Computed values

IrCo2Nb [Fm-3m], cell parameters taken from NbCo2Al | DFT-LDA | net moment 0.39 μB/atom
BaCrS2 [P4/nmm], -1.5% biaxial strain in the (001) plane | r2SCAN+SOC | net moment 1.00 μB/atom
iron(II) sulfide (FeS) [P63/mmc], cell parameters taken from VS | GGA-PBEsol | net moment 1.02 μB/atom
Cu3CaO4 [Cmmm] | optB88-vdW | net moment 0.06 μB/atom
Cd2CuIr4Mn [P4/mmm] | GGA-PBEsol (remark: doubtful: it relaxed to a cell whose proportions differ from the given one's by over 8%) | net moment 0.00 μB/atom
α-oxygen [C2/m], -4.5% biaxial strain in (100), no Poisson relaxation | DFT-LDA | net moment 1.00 μB/atom
Mn2NiAl2B2 [Cmmm] | GGA-PBEsol | net moment 0.03 μB/atom
B20 chromium monogermanide, -3% biaxial strain in (001), no Poisson relaxation | GGA-PBEsol | net moment 0.26 μB/atom
Mn5WSc4 [P4/mmm], ferromagnetic (100) planes stacked antiferromagnetically | GGA-PBEsol | net moment 0.00 μB/atom
WMnSr2O6 [P21/c], +2.4% (100) biaxial strain | TASK (remark: not the ground state) | net moment 0.50 μB/atom
Cu4As6N12O [I-43m] | GGA-PBEsol | net moment 0.12 μB/atom
Ca2IrZnO6 [C2/m] | DFT-LDA | net moment 0.14 μB/atom
PdPtRhCr [P4mm], -3% (100) biaxial strain | HSE | net moment 0.00 μB/atom
MnTbSb2 [P4/nmm] | HISS | net moment 1.64 μB/atom
Co4IrTi [F-43m], uniaxial strain ε = -1.2% along [001] | r²SCAN (remark: doubtful) | net moment 1.16 μB/atom
LaIrSbO6 [P-31c] | GGA-PBEsol | net moment 0.11 μB/atom